DFT results

Crystal  System  Theory  Remark  Oxygen-17 quadrupolar coupling C_Q [MHz]
a-In-Ga-O (cation ratio In:Ga = 1:1)  O atom (bonded to 1 In and 2 Ga at 1.88 to 2.16 Å), quenched, defect-free, sample ID 5  r²SCAN with semicore states  such values missed their lab check; a learned potential made the glass  5.31
a-In–Ga–Zn–O with cation ratio In:Ga:Zn = 10:1:1  O atom (bonded to 4 In at 2.09 to 2.24 Å), quenched, defect-free, sample ID 6  LAK on r²SCAN geometries  such values missed their lab check; a learned potential made the glass  3.10
a-In-Ga-O (cation ratio In:Ga = 1:5)  O atom (bonded to 1 In and 2 Ga; 2.85 Å from the defect) at an O vacancy holding one H (charge -1; as H on metal; the missing O was bonded to 1 In and 2 Ga; nearest metals In at 1.9 Å, Ga at 2.0 Å, Ga at 2.8 Å, Ga at 3.5 Å and Ga at 3.6 Å)  LAK on r²SCAN geometries  such values missed their lab check; a learned potential made the glass; it may ionize in a larger cell; metals trap two of the electrons, and in HSE06 such forms are almost never as stable as charge +1  4.45
a-In–Ga–Zn–O with cation ratio In:Ga:Zn = 2:1:2  O atom (bonded to 2 In, 1 Ga and 1 Zn; 2.76 Å from the defect) at an O vacancy holding two H (charge 0; as two H on metals; the missing O was bonded to 2 In and 1 Zn; nearest metals Zn at 2.0 Å, In at 2.1 Å, Zn at 2.9 Å, In at 3.1 Å and Zn at 3.4 Å)  LAK on r²SCAN geometries  such values missed their lab check; a learned potential made the glass; includes a lasting rearrangement of the glass  -2.24
a-Ga-Zn-O (cation ratio Ga:Zn = 1:5)  O atom (bonded to 4 Zn at 1.96 to 2.07 Å), quenched, defect-free, sample ID 4  LAK on r²SCAN geometries  such values missed their lab check; a learned potential made the glass  1.68
a-In–Ga–Zn–O with cation ratio In:Ga:Zn = 3:2:1  O atom (bonded to 2 In, 1 Ga and 1 Zn at 1.86 to 2.48 Å), quenched, defect-free, sample ID 8  LAK on r²SCAN geometries  such values missed their lab check; a learned potential made the glass; the sign means little, as η is near 1  -3.52
a-In-Ga-O (cation ratio In:Ga = 2:1)  O atom (bonded to 4 In; 3.16 Å from the defect) at interstitial H (charge -1; as H on metal; nearest metals In at 2.0 Å, In at 2.0 Å, Ga at 3.0 Å, Ga at 3.2 Å and In at 3.5 Å)  LAK on r²SCAN geometries  such values missed their lab check; a learned potential made the glass; usually not the lowest form at this charge; includes a lasting rearrangement of the glass  1.96
a-Ga-Zn-O (cation ratio Ga:Zn = 1:1)  O atom (bonded to 1 Ga and 3 Zn at 1.84 to 2.10 Å), quenched, defect-free, sample ID 8  r²SCAN with semicore states  such values missed their lab check; a learned potential made the glass  -3.16